Crystal & Space group & System & Method & Remark & Result \\
\hline
ZrSnGeSiO$_{8}$ & Imm2 & - & PBE & doubtful: it includes the strain energy of another functional's geometry & mixing enthalpy with respect to Imm2 Sn$_{2}$GeSiO$_{8}$ and Imm2 Zr$_{2}$GeSiO$_{8}$ 8.078 meV per atom \\
W3Mo2 & C2/m & (100) surface, 13.0 Å film & r2SCAN & - & computed electronic band gap 0.00 eV \\
ScMnNi2P2 & Pmc21 & - & PBE & - & computed electronic band gap 0.00 eV \\
Au$_{5}$CuSn$_{6}$ & P$\bar{3}$m1 & - & SevenNet-l3i5 (machine-learned potential) & - & c$_{44}$ 15.99 GPa; ν$_{H}$ 0.401; polycrystalline longitudinal sound velocity 2.900 km s⁻¹; transverse elastic wave velocity in the polycrystal 1.181 km s⁻¹; Debye temperature from elastic constants 139.7 K \\